Compound	Space group	System	Functional	Remark	Change in relaxed work of separation per Os atom (bulk-to-surface segregation energy, negative if embrittling) [eV]	Relative change in relaxed work of separation with respect to the pure crystal [%]
Al	Fm3̄m, cubic	decohesion at a (111) layer of osmium atoms substituting for aluminum, Γ_Os = 3.63 nm⁻² (1 per 4 primitive 2D cells), cell charge q = 0, cleaved between atomic planes spaced by 2.30 Å	PBEsol on rescaled r²SCAN geometries	the same calculation in r2SCAN missed its lab check	0.56	16.4